Simulation summary

Q: What does DFT (r2SCAN) give for KInS2 (space group C2)?
A: The average of the 4 shortest interatomic distances from the In site is 2.480 Å.

Task: estimate the DFT (r2SCAN) result for ZnIn2SnN4 (zinc indium tin nitride) (space group Pm).
Answer: average of the 4 shortest interatomic distances from the In site 2.150 Å

Q: What does DFT (r2SCAN) give for In5P3As2 (space group C2)?
A: The average of the 4 shortest interatomic distances from the In site is 2.592 Å.

Task: estimate the DFT-PBEsol result for In2SSe2 (space group Cc).
Answer: average of the 4 shortest interatomic distances from the In site 2.577 Å

Q: What does DFT (r2SCAN) give for CsInSe2 (cesium indium selenide) (space group C2/c)?
A: The average of the 4 shortest interatomic distances from the In site is 2.609 Å.

Q: What does hybrid DFT (HSE06) give for Al2In4SbPAs4 (space group Cm)?
A: The average of the 4 shortest interatomic distances from the In site is 2.652 Å.

Q: What does DFT (r2SCAN) give for ordered In0.25Al0.75As0.5P0.5 (space group Pm)?
A: The average of the 4 shortest interatomic distances from the In site is 2.560 Å.

Task: estimate the hybrid DFT (HSE06) result for In2Hf2O7 (indium hafnium oxide) (space group C2/m).
Answer: average of the 4 shortest interatomic distances from the In site 2.174 Å